DFT results

compound, space group, case, theory, remark, result
Ca2MgPt2, #71, "r2SCAN structure, axes a < b < c", HSE06 + Boltzmann transport with a constant mean free path, the same calculation in r2SCAN missed its lab check; a component's sign depends on the scattering that is assumed, ordinary weak-field Hall coefficient at 295 K (negative if electron-like) (field along a) -0.575 ×10⁻¹⁰ m³/C; ordinary weak-field Hall coefficient at 295 K (negative if electron-like) (field along b) -1.75 ×10⁻¹⁰ m³/C; ordinary weak-field Hall coefficient at 295 K (negative if electron-like) (field along c) -0.777 ×10⁻¹⁰ m³/C; ordinary weak-field Hall coefficient at 295 K (negative if electron-like) (averaged over directions) -1.03 ×10⁻¹⁰ m³/C
LiNi2Sn, Fm-3m, r2SCAN structure, HSE06 + Boltzmann transport with a constant mean free path, the same calculation in r2SCAN missed its lab check; the lattice has imaginary phonons at 295 K in one or more functionals, ordinary weak-field Hall coefficient at 295 K (negative if electron-like) 0.095 ×10⁻¹⁰ m³/C
AuCu3-type YSn3, -, -, PBEsol + Boltzmann transport with electron-phonon scattering, the same calculation in r2SCAN missed its lab check on Hall coefficients for a constant mean free path; may not be converged; the functionals disagree on the Hall coefficient's sign; the phonons aren't converged, ordinary weak-field Hall coefficient at 295 K (negative if electron-like) 0.012 ×10⁻¹⁰ m³/C
Mg4Ir7As6, #229, r2SCAN structure, HSE06 + Boltzmann transport with a constant relaxation time, the same calculation in r2SCAN missed its lab check on Hall coefficients for a constant mean free path, ordinary weak-field Hall coefficient at 295 K (negative if electron-like) 8.59 ×10⁻¹⁰ m³/C